Calculated properties

Task: estimate the r2SCAN+rVV10 result for the ligand transfer F* + TiCl4 → Cl* + TiFCl3, which hands Cl to a top Al atom (originally bonded to 6 F; already with 1 Cl in place of as many F) on α-AlF3(01-12), six-coordinated site (periodic surface cell, 1.92 nm² in area) (remark: the ligand ends on another atom).
Answer: Cl-Al distance in the product between the atoms that were meant to bond 4.62 Å